Computed values

We ran HSE06 on TaMo5 [Cmmm] (at 15 GPa) and found that its volume is 15.0 Å^3/atom.

We ran PBEsol on K2LiSb [F-43m] and found that its volume is 29.5 Å^3/atom.

We ran PBEsol on MnPbSr2Te4 [P2/m] (at the lattice parameters of Sr2CaPbTe4) (remark: without LO-TO splitting) and found that its highest optical phonon frequency at Γ is 132 cm-1.

We ran GFN1-xTB (tight binding) on BC8 Si (remark: without LO-TO splitting) and found that its highest optical phonon frequency at Γ is 387 cm-1. Experimentally, Si (Fd-3m) has a highest zone-centre phonon of 523 cm⁻¹ (298 K, Raman scattering).

When AlCuTi [P4/nmm] is calculated with AM05, the electronic density of states near the Fermi level (within about 0.2 eV) is 0.621 states/eV per atom.

We ran r2SCAN on TaNbPt2 [C2/m] (+2.4% biaxial strain in the (001) plane) and found that its maximum distance from Pt to its first-shell neighbors is 2.956 angstrom and its out-of-plane strain normal to (001) is -1.727 %.

We ran r2SCAN on Ti2TaWN4 [I4/mmm] and found that its formation energy per atom is -1.21 eV/atom.

When ordered Rb0.75K0.25H [Cmmm] is calculated with PBEsol (remark: doubtful), the hole effective mass (harmonic mean over directions) is 0.868 mₑ.